Computed values

A neutral Ag vacancy (site 1 of 2) in AuAg3 (space group I4/mmm) (32-atom cell, Au-rich) was studied in PET-OMAD-S (machine-learned potential), where its formation energy equals 0.94 eV.
Within DFT (PBEsol), a neutral missing tantalum atom in TaZrScO6 (space group P4_2nm) (36 atoms per supercell, pure elements as reference) is found to have a formation energy of 18.11 eV.
A neutral missing yttrium atom in Ga2Zn6Y (space group P4/mmm) (36 atoms per supercell, pure elements as reference) was studied in r2SCAN+rVV10 (remark: doubtful), where its formation energy equals 3.49 eV.
A neutral Pt vacancy (site 3 of 3) in Pt5Ag3 (space group Cmmm) (32-atom cell, Pt-rich) was studied in BEEF-vdW (remark: doubtful: it includes the strain energy of another functional's geometry), where its formation energy equals 0.71 eV.
Within PET-OMat-S (machine-learned potential), a neutral missing aluminum atom (site 1 of 6) in Al6GaP3As4 (space group Imm2) (28 atoms per supercell, pure elements as reference) is found to have a formation energy of 3.78 eV.
Within r2SCAN meta-GGA, a neutral C interstitial in Pd3Al (space group I4/mcm) (32-atom cell, Al-rich) (remark: doubtful) is found to have a formation energy of 1.20 eV.
Within SevenNet-l3i5 (machine-learned potential), a neutral Si vacancy (site 3 of 5) in SnSi5C4Ge2 (space group Pm) (24-atom cell, from the pure elements) is found to have a formation energy of -0.20 eV.
Within DFT-LDA, a neutral missing yttrium atom in FeYSi (space group P4/nmm) (24 atoms per supercell, pure elements as reference) (remark: doubtful: it includes the strain energy of another functional's geometry) is found to have a formation energy of 3.76 eV.
Neutral tungsten on the hafnium site (site 2 of 3) in W3Hf3C4Si2 (space group P3m1) (48 atoms per supercell, pure elements as reference) was studied in r2SCAN meta-GGA (remark: doubtful: the cells may differ in a second way, such as a distortion that only some of them made, so their differences needn't come from the stated change), where its formation energy equals 1.56 eV.
Within HSE06 hybrid DFT, neutral bismuth on the calcium site (site 1 of 2) in BiSnCa2O6 (space group R3) (30 atoms per supercell, pure elements as reference) (remark: doubtful: it includes the strain energy of another functional's geometry) is found to have a formation energy of 3.27 eV.
Within optB88-vdW, neutral niobium on the iridium site in ordered Ta0.5Nb2.5Ir (space group P-4m2) (32 atoms per supercell, pure elements as reference) (remark: doubtful: it includes the strain energy of another functional's geometry) is found to have a formation energy of 1.96 eV.
A neutral Al vacancy in Ca6Al2O (space group C2/m) (36-atom cell, from the pure elements) was studied in r2SCAN meta-GGA, where its formation energy equals 1.17 eV.
Within HSE06 hybrid DFT, a neutral missing silicon atom (site 5 of 7) in Si15C (space group Cmm2) (supercell size: 32 atoms, chemical potential limit: Si-rich) (remark: doubtful: it includes the strain energy of another functional's geometry) is found to have a formation energy of 3.46 eV.
Within r2SCAN+SOC, neutral aluminum on the gallium site in ordered TiRhNiGa0.5Al0.5 (space group P-4m2) (32 atoms per supercell, pure elements as reference) is found to have a formation energy of -0.48 eV.
Within BEEF-vdW, neutral platinum on the nickel site (site 1 of 2) in Ni6PtCo (space group P-6m2) (24 atoms per supercell, pure elements as reference) (remark: doubtful: it includes the strain energy of another functional's geometry) is found to have a formation energy of 0.51 eV.
A neutral missing platinum atom (7-fold site) in Zn2Pt7Ca3 (space group C2/m) (36 atoms per supercell, pure elements as reference) was studied in SG4 (remark: doubtful: it includes the strain energy of another functional's geometry), where its formation energy equals 2.11 eV.
A neutral Si interstitial in SnGeSi8 (space group P1) (30-atom cell, from the pure elements) was studied in vdW-DF-cx (remark: doubtful: it includes the strain energy of another functional's geometry), where its formation energy equals 3.52 eV.
A neutral nitrogen interstitial in Ti4MgN5 (space group Immm) (50 atoms per supercell, pure elements as reference) was studied in r2SCAN meta-GGA, where its formation energy equals 4.16 eV.
Within PET-OMat-S (machine-learned potential), a neutral missing phosphorus atom (site 3 of 6) in AlIn6P6Sb (space group R3m) (42 atoms per supercell, pure elements as reference) is found to have a formation energy of 1.81 eV.
A neutral missing magnesium atom in Zn6TiMg (space group P4/mmm) (32 atoms per supercell, pure elements as reference) was studied in r2SCAN meta-GGA, where its formation energy equals 1.05 eV.
A neutral Rh-on-W antisite (site 1 of 2) in WIrRh2 (space group Amm2) (32-atom cell, from the pure elements) was studied in r2SCAN meta-GGA, where its formation energy equals 1.55 eV.
Within DFT (PBEsol), a neutral Nb-on-W antisite in NbW2Mo5 (space group I4/mmm) (32-atom cell, from the pure elements) is found to have a formation energy of -0.31 eV.
A neutral Cd vacancy (site 6 of 6) in Cd3STe2 (space group P3m1) (48-atom cell, from the pure elements) was studied in vdW-DF3-opt1 (remark: doubtful: it includes the strain energy of another functional's geometry), where its formation energy equals 2.60 eV.
Within PET-OMAD-S (machine-learned potential), a neutral Se vacancy (site 3 of 3) in Cd2Hg2SSe3 (space group Pm) (32-atom cell, from the pure elements) is found to have a formation energy of 1.84 eV.